Simulation summary

Compound	Space group	Case	Theory	Remark	Result
Sr6AlInO2	Fm-3m, cubic	-	r2SCAN	-	DOS near E_F (about ±0.2 eV) 0.867 states/eV per atom
MnPt3Ni4	P4/mmm	+0.5% biaxial strain in the (001) plane	r2SCAN	not the ground state	DOS near E_F (about ±0.2 eV) 0.791 states/eV per atom; spin polarization P close to the Fermi level -57.66 %; maximum spin magnetic moment on a single atom 3.782 μ_B
CaHgGe	P63/mmc	-	LDA	-	DOS near E_F (about ±0.2 eV) 0.179 states/eV per atom
Sc3CoIn	P63/mmc, hexagonal	-2.4% [1-100] uniaxial strain, lateral dimensions fixed	PBEsol	-	DOS near E_F (about ±0.2 eV) 0.923 states/eV per atom; ΔE vs. the undeformed cell 4.630 meV per atom; uniaxial stress (tension positive) -2.888 GPa
Ti3Te	Pm-3n	-	HSE06	-	DOS near E_F (about ±0.2 eV) 1.193 states/eV per atom
Rh5Al3	Cmmm, orthorhombic	-	LDA	-	DOS near E_F (about ±0.2 eV) 0.666 states/eV per atom
ZrRu3N4	Cmmm	at 6 GPa	PBEsol	-	DOS near E_F (about ±0.2 eV) 0.893 states/eV per atom
yttrium dicarbide	C2/m, monoclinic	-	BLYP	-	DOS near E_F (about ±0.2 eV) 0.112 states/eV per atom